DFT results

According to SevenNet-0 (machine-learned potential), cubic NaCaCoH6 (F-43m, cubic) has a GH of 8.00 GPa, a VRH Young's modulus of 22.31 GPa, a stiffness matrix element C11 of 52.98 GPa, a stiffness matrix element C12 of 26.76 GPa, a stiffness matrix element C44 of 5.68 GPa and a VRH Poisson's ratio of 0.395.
At the TM level, an In_Sn center (11-fold site) in orthorhombic Sr3Sn5 (Cmcm, orthorhombic) (1/20 substitution) shows an average DOS within approximately ±0.4 eV of the Fermi level of 0.418 states/eV per atom.
According to vdW-DF-cx, hexagonal Ca5As3 (P63/mcm, hexagonal) has an average DOS within approximately ±0.4 eV of the Fermi level of 0.240 states/eV per atom.
According to DFT-HSE06, monoclinic Pr2Ag2O5 (C2/m, monoclinic) has a calculated electronic band gap of 0.00 eV.
According to DD-r2SCANH, a Ga_In center in orthorhombic InS (Pnnm, orthorhombic) (1/16 substitution) has a calculated width of the largest electronic gap close to EF of 2.509 eV and a calculated energy gap between occupied and unoccupied states of 2.509 eV. As measured, undoped InS (β, orthorhombic, Pnnm) has a band gap of 2.07 eV (indirect).
At the HSE12s level, monoclinic Y3GaAl3N7 (Cm, monoclinic) shows a calculated electronic band gap of 3.38 eV.
According to vdW-DF-C09, the cubic LiTaIrAl (110) surface (F-43m, cubic) (d_slab = 6.5 Å) (remark: doubtful: it includes the strain energy of another functional's geometry) has a surface energy of 2.73 J/m².
According to MACE-MPA-0 (machine-learned potential), hexagonal Ti6Bi2P (P-62m, hexagonal) has a formation energy of -0.51 eV per atom.